Task: estimate the r²SCAN result for SrCu₄Ge₂ (Cmmm).
Answer: free-carrier plasma energy without interband screening 6.18 eV, minimum Drude plasma frequency over polarization directions 5.72 eV, lowest volume plasmon energy Ep 14.09 eV, −Re(ε)/Im(ε) at a wavelength of 633 nm 0.57, fraction of incident sunlight absorbed by an opaque specimen 37 % and fraction of daylight transmitted by a 10-nm-thick film 39 %

Task: estimate the r²SCAN result for MnCoP₂ (Pmc2₁).
Answer: Fermi-level density of states 0.41 per eV per atom

Q: What does r²SCAN give for LiPSeS₂ (C2/m)?
A: The E_form is -0.6 eV atom⁻¹.

Task: estimate the r²SCAN result for Cs₂ThW₃O₁₂ (R3̄m).
Answer: average Cs Bader charge 0.92 e, average Th Bader charge 2.82 e, average W Bader charge 3.20 e and average O Bader charge -1.19 e

Task: estimate the r²SCAN+rVV10 shifted to the HSE06 gap result for ThTe₃ (P2₁/m).
Answer: refractive index n for 589 nm light polarised almost normal to the a–b plane 3.10, refractive index for 589 nm light polarised parallel to the b-axis 3.40 and index of refraction at 4° to the a-axis for a wavelength of 589 nm 4.48

Task: estimate the r²SCAN+rVV10 result for C₂₆H₂₂Ag₂F₁₄O₄S₂ (P1̄).
Answer: conduction-band mass along the layers 7.2 m_e, electron DOS effective mass 8.3 m_e, conduction-band effective DOS at 300 K 6e+20 cm⁻³, splitting between the lowest and second-lowest conduction bands 0.00 eV, valence-band hole effective mass 2.3 m_e and hole effective mass parallel to the layers 1.6 m_e

Q: What does r²SCAN+rVV10 give for Ag2MnAlTe4 (I-4)?
A: The (ρλ)_max (worst transport axis) is 48.9 ×10⁻¹⁶ Ω m² and the spin polarisation of the current is 100 %.

Q: What does r²SCAN give for Ca₂Au₃In₄Si₂ (Cmmm)?
A: The elastic constant C11 is 89.5 GPa, the elastic constant C12 is 73.4 GPa, the elastic constant C13 is 50.5 GPa, the elastic constant C22 is 127 GPa, the elastic constant C23 is 57.6 GPa and the elastic constant C33 is 103 GPa.